Compound & Space group & System & Theory & Result \\
\hline
NaLiInBi & P4/nmm, #129 & - & r²SCAN & calculated energy band gap 0.0 eV \\
Ca2Sn & Pnma, #62 & temperature: 600, bands: hse06, carriers: electrons, doping: 19 & r2SCAN's bands fitted to HSE06's (with spin-orbit coupling) & energy gap E_g of the band structure used, at the HSE06+SOC level 0.37 eV \\
VMn2Co3Ge2Si & Amm2, #38 & - & r²SCAN & total magnetic moment per atom 1.4 Bohr magnetons per atom \\
LaSbSe & P4/nmm, #129 & - & r2SCAN+rVV10 & total magnetic moment per atom 0.0 Bohr magnetons per atom \\